First-principles data

Formula & System & Theory & Remark & -1/-2 transition energy with respect to the valence-band top of monoclinic HfO2 [eV] & EC(m-HfO2) − E(-1/-2) [eV] & Thermodynamic transition level ε(-1/-2) relative to the valence band maximum of amorphous SiO2 [eV] & Trap level (-1/-2) below EC of a-SiO2 [eV] \\
\hline
interstitial Hf near the interface of monoclinic HfO2(001) on amorphous SiO2 & 1.1 Å into the amorphous SiO2 from interface 2, bonded to 5 O at charge +4, bonded to 6 O at charge -2 & hybrid DFT (HSE06) & one site in one model; a metastable level; includes a wider rearrangement of the stack; the defect moves or rebonds away from this site; this method missed its lab check & 5.48 & 0.20 & 6.09 & 1.38 \\